DFT results

Formula  System  Method  Remark  Log10 of the rate constant of the reaction from the adsorbed state in s⁻¹ (250 °C)
amorphous SiO₂ surface with an OH density of 4.1 nm⁻²  reaction GeH4 → GeH3* + H* (with the H going to the surface's O, opening one of the surface's Si-O bonds), surface cell area 1.45 nm², p = 10 Pa  transition-state theory on HSE06-D3(BJ)//r2SCAN+rVV10  r2SCAN+rVV10 missed its lab check on sticking probabilities; one patch of a glass that a learned potential made; the reference surface relaxed to a lower form; the slab has a lower form; with estimated vibrations  -10.7
amorphous HfO₂ surface with an OH density of 6.7 nm⁻²  reaction O-[C8H11O2Si]* + Hf(NMe2)4 → O-Hf(NMe2)3* + [C8H11O2Si]NMe2* (Hf(NMe2)4 = tetrakis(dimethylamido)hafnium) at a full inhibitor layer of trimethoxy(phenyl)silane (bound by SiPh(OMe)3 + H* → SiC8H11O2* + CH4O; 2.5 per nm²), surface cell area 1.19 nm², p = 10 Pa  transition-state theory on ωB97M-V//r2SCAN+rVV10  not checked against measurements; from a constrained structure, not a true saddle; one patch of a glass that a learned potential made; with estimated vibrations  -32.6
amorphous Si3N4 with 4.3 NH2 and 4.3 NH per nm²  reaction [C6H4N3]* + Hf(NMe2)4 → NMe2* + [C6H4N3]Hf(NMe2)3 (Hf(NMe2)4 = tetrakis(dimethylamido)hafnium) at a full inhibitor layer of benzotriazole (bound by benzotriazole + NH2* → C6H4N3* + NH3; 3.4 per nm²), less one molecule per cell,, 1.16 nm² cell, gas at 10 Pa  transition-state theory on rev-vdW-DF2//r2SCAN+rVV10  not checked against measurements; from a constrained structure, not a true saddle; its edge-sharing tetrahedra may be unusually reactive; one patch of a glass that a learned potential made; the slab has a lower form; the top may be a constrained point on the way into the layer; with estimated vibrations  -9.3
amorphous Al₂O₃ surface with an OH density of 7.2 nm⁻²  reaction EtOH → OEt* + H* (by O-H scission; EtOH = ethanol), surface cell area 1.11 nm², p = 10 Pa  transition-state theory on ωB97M-V//r2SCAN+rVV10  r2SCAN+rVV10 missed its lab check on sticking probabilities; one patch of a glass that a learned potential made; the slab has a lower form; with estimated vibrations  7.3
bare Mo(110)  reaction Mo(CO)6 → Mo(CO)5* + CO* at a full inhibitor layer of pivalic acid (bound by tBuCOOH → C5H9O* + O* + ½ H2; 2.6 per nm²), 1.54 nm² cell, gas at 10 Pa  transition-state theory on rev-vdW-DF2//r2SCAN+rVV10  not checked against measurements; with estimated vibrations  -15.9
amorphous Ta2O5 with 4.7 OH per nm²  reaction AcOH → OAc* + H* (by O-H scission; AcOH = acetic acid), 1.27 nm² cell, gas at 10 Pa  transition-state theory on rev-vdW-DF2//r2SCAN+rVV10  this method missed its lab check on sticking probabilities; one patch of a glass that a learned potential made; the slab has a lower form; with estimated vibrations  9.5
bare W(110)  reaction Hf(MeCp)2Me(OMe) → Hf(MeCp)2(OMe)* + Me* (Hf(MeCp)2Me(OMe) = methoxo(methyl)bis(methylcyclopentadienyl)hafnium) at a full inhibitor layer of 3-hexyne (bound by hexyne → C6H9* + ½ H2; 3.4 per nm²), 1.48 nm² cell, gas at 10 Pa  transition-state theory on optB88-vdW//r2SCAN+rVV10  not checked against measurements; with estimated vibrations  -17.5
Ru(0001) (clean surface)  reaction [C4H9S]* + HfCp(NMe2)3 → NMe2* + [C4H9S]Hf(C5H5)(NMe2)2 (HfCp(NMe2)3 = (cyclopentadienyl)tris(dimethylamido)hafnium) at a full inhibitor layer of butanethiol (bound by BuSH → C4H9S* + ½ H2; 5.7 per nm²), less one molecule per cell,, surface cell area 1.57 nm², p = 10 Pa  transition-state theory on rev-vdW-DF2//r2SCAN+rVV10  not checked against measurements; from a constrained structure, not a true saddle; with estimated vibrations  -41.5
Cu(111) (clean surface)  reaction [C5H7O2]* + Hf(NEtMe)4 → NEtMe* + [C5H7O2]Hf(NEtMe)3* (Hf(NEtMe)4 = tetrakis(ethylmethylamido)hafnium) at a full inhibitor layer of acetylacetone (enol) (bound by Hacac → C5H7O2* + ½ H2; 2.7 per nm²), surface cell area 1.48 nm², p = 10 Pa  transition-state theory on optB88-vdW//r2SCAN+rVV10  not checked against measurements; from a constrained structure, not a true saddle; with estimated vibrations  3.5